| Crystal | Symmetry | System | Method | Remark | Result |
|---|---|---|---|---|---|
| monoclinic ZrO₂ | - | Mg_Zr–Ti_Zr, q = -1, S = 1/2, approximately C1 symmetry | r²SCAN on HSE06 geometries | this charge is never the stable one | total spin population on the Mg atoms 0.00 electrons; total spin population on the O atoms 1.04 electrons; total spin population on the Ti atoms 0.00 electrons; total spin population on the Zr atoms -0.04 electrons |
| amorphous indium gallium zinc oxide with an atomic ratio of In:Ga:Zn = 10:1:1 | - | hydroxyl's O at interstitial H (charge -1; with two electrons trapped on metals) | LAK on r²SCAN geometries | such values missed their lab check; a learned potential made the glass; most sites may ionize in a larger cell; some sites aren't minima in HSE06; most sites include a lasting rearrangement of the glass; most sites are probably less stable than at charge +1 | average magnitude of C_Q = e²qQ/h for ¹⁷O over the 8 sites with a bonding environment of 2 In and 1 Zn 5.78 MHz; mean abs(C_Q) of ¹⁷O over 10 sites coordinated by 3 In 5.71 MHz |
| Re | P6₃/mmc, no. 194 | free-standing 0.64 nm diameter [2-1-10] nanowire, 6-atom repeat unit | r²SCAN | this method missed its lab check on elements' work functions | Φ 4.28 eV |
| amorphous InGaZnO4 with 6.9 OH per nm² | - | band of the rock of CH2 bonded to C and Zn (mixed with the rock of CH3 bonded to C; one mode per cell) at the reacting site before the step O-H* + O-ZnEt* → (O)2Zn* + C2H6 (earlier: ZnEt2 binds at O-H and loses Et as C2H6), 1.2 nm² cell | r²SCAN+rVV10 | not checked against measurements; one small patch, and a learned potential made the glass | out-of-plane IR intensity per cell 0.3 km/mol |
| thin-film GaN(0001) capacitor (wurtzite phase, NiO₂-terminated LaNiO₃(001) electrodes, short-circuited) | - | 8 cation layers, ideal cubic perovskite LaNiO₃ strained to fit the film, single domain | LDA on r²SCAN+rVV10 geometries | not checked against measurements; an electrode reconstructed; an interface reacted; sensitive to spin | out-of-plane electric field in the film (negative when opposite to the polarization) -0.3 MV/cm |
| α-Al2O3 | R-3c | Y on Al's site next to Y on Al's site, charge +2, spin 1, about C1 symmetry, nucleus: Y with 8 O at 2.07 to 2.99 Å, part of the defect, 4.27 Å from the atom with the most spin | PBEsol on HSE06 geometries | - | atomic spin population (Voronoi partitioning) 0.019 electrons |
| interstitially incorporated K in amorphous Ru₃₇Ta₃₇N₂₆ | - | relaxation started from the biggest holes in the network, averaged over sites | r²SCAN | not checked against measurements; a learned potential made the glass | incorporation energy with respect to bulk K 2.73 eV |
| subsurface interstitial S under the Si-terminated TaSi2(10-12) surface | - | 1.0 S atoms/nm², most stable site up to 2.15 Å deep | rev-vdW-DF2 | a host atom moved far off its site; metastable, as a structure with a displaced host atom lies over 1 eV lower | frequency ν of the softest of the three localized S modes with the host held fixed 218 cm⁻¹; intermediate frequency among the three frozen-host vibrational modes of the sulfur atom 287 cm⁻¹; S vib. freq. (fixed host, max. of 3 modes) 453 cm⁻¹ |